Simulation summary

compound & symmetry & case & theory & remark & result & measured \\
\hline
Al3Ta & I4/mmm & (101) surface, outer planes as cut: Al/Al/Al/Ta at depths of 0.0/0.9/1.8/2.6 Å, axes: 3.8 × 3.8 × 8.6 Å & RPBE//rev-vdW-DF2 & not checked against measurements & work function 4.53 eV & Al3Ta (phase not stated): work function = 3 eV (1500 K, approximate) \\
Ge/Ir(111) surface alloy with 0.25 ML Ge in the top layer & - & - & DFT (PBEsol) & the added element's arrangement is assumed & work function 5.21 eV & - \\
Ag/Rh(111) surface alloy with 0.25 ML Ag in the top layer & - & - & DFT (PBEsol) & the added element's arrangement is assumed & work function 5.20 eV & - \\
Al & Fm$\bar{3}$m, No. 225 & (7 $\bar{1}$ 1) facet, off-cut from (100), not reconstructed & DFT (PBEsol) & not checked against measurements & work function 4.26 eV & - \\
(111) TiSi$_{2}$ surface & Fddd, No. 70 & outer planes as cut: Si/Si/Si/Ti at depths of 0.0/0.3/1.2/1.5 Å, axes: 4.8 × 8.3 × 8.5 Å & RPBE//rev-vdW-DF2 & not checked against measurements & work function 4.85 eV & TiSi2 (Fddd): work function = 3.95 eV \\
(110) CuAl surface & C2/m, No. 12 & outer planes as cut: Al/Cu/Cu/Cu at depths of 0.0/0.2/0.6/1.0 Å, axes: 12.1 × 4.1 × 6.9 Å & optB88-vdW//rev-vdW-DF2 & not checked against measurements & work function 4.60 eV & - \\
(111) TiC surface & Fm$\bar{3}$m, No. 225 & slab thickness 17.5 Å, surface cell 1×1, ions relaxed, plane spacing d = 1.25 Å at the cut, as-cut terminations C and Ti & r2SCAN meta-GGA & r2SCAN probably overstates the clean faces' magnetism & work function (on the side cut with C outermost) 5.71 eV; work function (on the side cut with Ti outermost) 3.67 eV & - \\
(332) Pb surface & Fm$\bar{3}$m, No. 225 & off-cut from (111), not reconstructed & DFT (PBEsol) & not checked against measurements & work function 3.82 eV & Pb (A1 (fcc), Fm-3m): work function = 4.02 eV (thermionic emission) \\
(331) NiSi$_{2}$ surface & - & fluorite structure, unreconstructed, terrace ending in a whole Si-Ni-Si layer, vicinal to (111), second lowest-energy edge termination in PBEsol at midway chemical potentials, whose least coordinated atom is Ni with 4 neighbours, with 1 fewer Si atom per period than the crystal and its terraces would have & RPBE on rescaled PBEsol geometries & not checked against measurements & work function 4.52 eV & - \\
(10$\bar{1}$1) WAl$_{5}$ surface & P6$_{3}$22, No. 182 & outer planes as cut: Al/Al/Al/W at depths of 0.0/0.3/0.7/1.0 Å & RPBE//rev-vdW-DF2 & not checked against measurements; the surface reconstructs far from this termination & work function 4.19 eV & - \\
(20$\bar{2}$1) Pd$_{2}$Si surface & P$\bar{6}$2m, No. 189 & outer planes as cut: Si/Pd/Pd/Pd at depths of 0.0/0.1/0.7/1.4 Å & RPBE//rev-vdW-DF2 & not checked against measurements; the surface reconstructs far from this termination & work function 4.47 eV & Pd2Si (P-62m): work function = 5.1 eV (approximate mid-value of reported values) \\
RuAl & Pm$\bar{3}$m, No. 221 & (5 $\bar{1}$ 1) facet, unreconstructed, vicinal to Al-ended (100), lowest-energy edge termination in PBEsol at midway chemical potentials, whose least coordinated atom is Al with 6 neighbours, stoichiometric & DFT (PBEsol) & not checked against measurements & work function 3.81 eV & - \\
Cu(100) surface & - & - & RPBE & - & work function 4.31 eV & - \\
(210) HfSi surface & Pnma, No. 62 & outer planes as cut: Si2/Hf2/Hf2/Si2 at depths of 0.0/0.2/0.7/0.8 Å, axes: 6.9 × 3.8 × 5.2 Å & r2SCAN+rVV10//rev-vdW-DF2 & not checked against measurements & work function 4.26 eV & - \\
(311) MgAl$_{2}$O$_{4}$ surface & Fd$\bar{3}$m, No. 227 & spinel structure, 14.6 Å slab, relaxed in the 1×1 cell, a cut that shares one atomic plane's atoms between the two sides, with O outermost on both sides & r2SCAN meta-GGA & may depend on the slab's thickness & work function (the lower of its 2 distinct values) 2.49 eV; work function (the higher of its 2 distinct values) 6.72 eV & - \\
ZrSi2 & Cmcm & (021) surface, outer planes as cut: Si/Si/Si/Zr at depths of 0.0/0.9/1.3/2.0 Å, axes: 3.7 × 14.8 × 3.7 Å & optB88-vdW//rev-vdW-DF2 & not checked against measurements; the surface reconstructs far from this termination & work function 4.67 eV & ZrSi2 (Cmcm): work function = 4.1 eV \\
CuAl2 & I4/mcm & (211) surface, outer planes as cut: Al/Cu/Cu/Al at depths of 0.0/0.2/1.4/1.6 Å, axes: 6.0 × 6.0 × 4.9 Å & RPBE//rev-vdW-DF2 & not checked against measurements; the surface reconstructs far from this termination & work function 4.33 eV & - \\
(111) Rh$_{2}$Si surface & Pnma, No. 62 & outer planes as cut: Rh/Si/Si/Rh at depths of 0.0/0.1/0.3/0.9 Å, axes: 5.5 × 3.9 × 7.4 Å & rev-vdW-DF2 & not checked against measurements & work function 5.10 eV & - \\
(11$\bar{2}$1) Ni$_{2}$Al$_{3}$ surface & P$\bar{3}$m1, No. 164 & outer planes as cut: Al/Al/Ni/Al at depths of 0.0/0.6/0.9/1.2 Å, axes: 4.0 × 4.0 × 4.9 Å & r2SCAN+rVV10//rev-vdW-DF2 & not checked against measurements & work function 4.27 eV & - \\
(110) ScSi surface & Cmcm, No. 63 & outer planes as cut: Sc/Si/Si/Sc at depths of 0.0/1.0/1.6/2.7 Å, axes: 4.0 × 9.9 × 3.7 Å & optB88-vdW//rev-vdW-DF2 & not checked against measurements & work function 2.89 eV & - \\
Au/Ru(0001) surface alloy with 0.25 ML Au in the top layer & - & - & r2SCAN+rVV10 & the slab's magnetism may be an artefact; the added element's arrangement is assumed & work function 5.20 eV & - \\
(100) RhSi surface & Pnma, No. 62 & outer planes as cut: Rh2/Si/Si/Rh2 at depths of 0.0/1.0/1.8/2.8 Å, axes: 5.6 × 3.1 × 6.4 Å & optB88-vdW//rev-vdW-DF2 & not checked against measurements & work function 4.79 eV & - \\
(110) PdAl surface & P2$_{1}$3, No. 198 & outer planes as cut: AlPd/Al/Al/AlPd at depths of 0.0/0.7/1.1/1.7 Å & rev-vdW-DF2 & not checked against measurements & work function 4.74 eV & - \\
(001) MoSi$_{2}$ surface & I4/mmm, No. 139 & outer planes as cut: Si/Mo/Si/Si at depths of 0.0/1.3/2.6/3.9 Å, axes: 3.2 × 3.2 × 7.9 Å & r2SCAN+rVV10//rev-vdW-DF2 & not checked against measurements & work function 4.65 eV & MoSi2 (I4/mmm): work function = 4.5 eV (approximate mid-value of reported values) \\